First-principles data

KMnAs (P4/nmm, #129) / r²SCAN+rVV10 / effective mass of holes in the a–b plane: 0.49 m_e
Hf2SbTe2 (P2_1/m, #11) / r²SCAN+rVV10 / volume: 27.9 Å^3/atom
TlTe (I4/mcm) / r²SCAN+rVV10 / average partial charge on thallium by Bader partitioning: 0.43 e / average partial charge on tellurium by Bader partitioning: -0.43 e
Ra4Pd (P2/m, #10) / r²SCAN+rVV10 / L* (CIELAB colour): 81 / CIE 1976 a* coordinate: -3 / CIELAB b*: 3 / colour coordinate C* (CIELAB): 4